- VSe2 (P-6m2), sheet, 4 layers: LDA mean density of states in a window of roughly ±0.2 eV centred on EF 0.694 states/eV per atom, spin polarization near the Fermi level -18.02 %, maximum local spin moment 0.710 μ_B
- Y₃PtAu₂In₃ (No. 189): vdW-DF3-opt1 mean density of states in a window of roughly ±0.2 eV centred on EF 0.486 states/eV per atom
- ZrNiCuSi₂(100) surface (No. 119), 5.6 Å thick film: r2SCAN+rVV10 mean density of states in a window of roughly ±0.2 eV centred on EF 0.881 states/eV per atom
- TiNb₃C₂As₂ (No. 156): r2SCAN mean density of states in a window of roughly ±0.2 eV centred on EF 0.268 states/eV per atom
- Nb₂W₂Mo₃(100) surface (No. 12), 5.0 Å thick film: HSE03+SOC mean density of states in a window of roughly ±0.2 eV centred on EF 1.030 states/eV per atom
- CaRhSn2 (Cmcm), (001) surface, 14.9 Å film: LDA (remark: doubtful) mean density of states in a window of roughly ±0.2 eV centred on EF 0.457 states/eV per atom
- Fe2C (Pbcm), (010) surface, 9.7 Å film: PBEsol mean density of states in a window of roughly ±0.2 eV centred on EF 0.874 states/eV per atom, spin polarization near the Fermi level -31.98 %, maximum local spin moment 2.500 μ_B
- CoNi2, (001) film, about 12 Å thick ({111} on the underlying cubic axes), with Pt for the outermost Ni: r2SCAN mean density of states in a window of roughly ±0.2 eV centred on EF 0.886 states/eV per atom, spin polarization near the Fermi level -65.59 %, maximum local spin moment 2.070 μ_B
- TiW₂NbO₈(010) surface (No. 35), 6.9 Å thick film: LDA mean density of states in a window of roughly ±0.2 eV centred on EF 0.492 states/eV per atom
- SrPdZnGa₂(100) surface (No. 119), 6.6 Å thick film: HSE06 mean density of states in a window of roughly ±0.2 eV centred on EF 0.253 states/eV per atom
- Ti2BN (Cmcm), (100) surface, 4.7 Å film: HSE06 mean density of states in a window of roughly ±0.2 eV centred on EF 0.461 states/eV per atom
- Ca₂IrZn₆(0001) surface (No. 164), 6.0 Å thick film: r2SCAN (remark: doubtful) mean density of states in a window of roughly ±0.2 eV centred on EF 0.538 states/eV per atom
- FeSi (Pm-3m): HISS mean density of states in a window of roughly ±0.2 eV centred on EF 0.064 states/eV per atom
- Sc₂Ta₃C₄ (No. 12): r2SCAN+SOC mean density of states in a window of roughly ±0.2 eV centred on EF 0.295 states/eV per atom
- Cu₃Al(101̄0) surface (No. 194), 8.9 Å thick film: PBEsol mean density of states in a window of roughly ±0.2 eV centred on EF 0.308 states/eV per atom
- Co₂AgCu(112̄0) surface (No. 160), 7.8 Å thick film: r2SCAN mean density of states in a window of roughly ±0.2 eV centred on EF 0.573 states/eV per atom, spin polarization near the Fermi level -44.02 %, maximum local spin moment 2.112 μ_B